Within HSE, KCaP in P4/nmm is found to have a calculated minimum direct band gap of 2.626 eV.
YNi2Si2 in I4/mmm was studied in MACE-MPA-0 (machine-learned potential), where its ω_max(Γ) of the simulation cell equals 373.5 1/cm.